Calculated properties

Calculations on tricarbonyl(trimethylenemethane)ruthenium adsorbed on a full inhibitor layer of (dimethylamino)dimethyl(3,3,3-trifluoropropyl)silane (bound by SiMe2(C2H4CF3)(NMe2) + H* → SiC5H10F3* + C2H7N; 2.1 per nm²), less one molecule per cell, on non-crystalline SiO2 with 4.1 surface OH groups per square nanometer (1.45 nm² cell) with optB88-vdW//r2SCAN+rVV10 (remark: not checked against measurements; one patch of a glass that a learned potential made; the slab has a lower form) yield a molecular adsorption energy (negative if bound) of -0.93 eV.
Calculations on the reaction MoF6 → MoF5* + F* at a full inhibitor layer of ethanol (bound by EtOH + OH* → C2H5O* + H2O; 5.4 per nm²) on non-crystalline Al2O3 with 7.2 surface OH groups per square nanometer (1.11 nm² cell) with HSE06-D3(BJ)//r2SCAN+rVV10 (remark: not checked against measurements; one patch of a glass that a learned potential made; the slab has a lower form) yield a shift of the transition-state energy by the inhibitor (inhibited less uninhibited surface, each at its best site) of 1.64 eV.
Calculations on bis(acetylacetonato)dioxomolybdenum adsorbed on clean TiN(100) (1.78 nm² cell) with transition-state theory on rev-vdW-DF2//r2SCAN+rVV10 (remark: not checked against measurements; crowded by its periodic images; the adsorbed molecule has a nearly broken bond) yield a Arrhenius activation energy of molecular desorption (250 °C) of 4.60 eV, a log10 of the rate constant of molecular desorption in s⁻¹ (150 °C) of -33.0, a log10 of the rate constant of molecular desorption in s⁻¹ (250 °C) of -22.5, a log10 of the rate constant of molecular desorption in s⁻¹ (350 °C) of -15.4 and a log10 of the rate constant of molecular desorption in s⁻¹ (450 °C) of -10.3.
With r2SCAN+rVV10, we obtain for the reaction Mo(PhEt)* + H2 → Mo(H2)* + PhEt (with the co-reactant's H-H bond parted) on hydroxylated monoclinic ZrO2(-111), with 4.5 bridging OH per nm², carrying the product of Mo(PhEt)2 → Mo(PhEt)* + PhEt (1.33 nm² cell) (remark: the precursor's own reaction is doubtful; the saddle covers only an earlier part of the step) a Bader charge of the reacting Mo atom at the transition state of 1.01 e.
Calculations on the reaction [C2F3O2]* + HfCl4 → Cl* + [C2F3O2]HfCl3* at a full inhibitor layer of CF3COOH (bound by CF3COOH → C2O2F3* + ½ H2; 6.3 per nm²) on bare Ru(0001) (1.57 nm² cell) with optB88-vdW//r2SCAN+rVV10 (remark: not checked against measurements; from a constrained structure, not a true saddle; the top may be a constrained point on the way into the layer) yield a transition-state energy (relative to the separated reactants) of 1.91 eV.
With transition-state theory on rev-vdW-DF2//r2SCAN+rVV10, we obtain for the reaction Ru(EtCp)2 → Ru(EtCp)* + EtCp* (Ru(EtCp)2 = bis(ethylcyclopentadienyl)ruthenium) on clean Ta(110) (1.23 nm² cell, gas at 10 Pa) (remark: this method missed its lab check on sticking probabilities; a higher saddle may lie on the way; the adsorbed molecule has a nearly broken bond) a log10 of the net rate per site in s⁻¹, ignoring competing reactions (150 °C) of 4.1, a log10 of the net rate per site in s⁻¹, ignoring competing reactions (250 °C) of 4.1, a log10 of the net rate per site in s⁻¹, ignoring competing reactions (350 °C) of 4.1 and a log10 of the net rate per site in s⁻¹, ignoring competing reactions (450 °C) of 4.1.
Calculations on the reaction C6H11O* + H2 → C6H12O + H* at a full inhibitor layer of 3-hexyne (bound by hexyne + H* → C6H11*; 2.8 per nm²) on wurtzite CoO(0001) with 5.7 bridging OH per nm² (a model of cobalt's native oxide) (1.40 nm² cell, gas at 10 Pa) with transition-state theory on r2SCAN+rVV10 (remark: this method missed its lab check on layers' densities and losses) yield a log10 of the reaction probability per collision (250 °C) of -14.6.
With optB88-vdW//r2SCAN+rVV10, we obtain for the reaction N-H* + Mo(PhEt)2 → N-Mo(PhEt)(PhEt·H)* (Mo(PhEt)2 = bis(ethylbenzene)molybdenum) on amorphous Si3N4 with 4.3 F and 4.3 NH per nm² (1.16 nm² cell) (remark: r2SCAN+rVV10 missed its lab check on barriers; a lower path may exist; crowded by its periodic images; its edge-sharing tetrahedra may be unusually reactive; one patch of a glass that a learned potential made; the slab has a lower form) an activation barrier (from the adsorbed state) of 2.08 eV.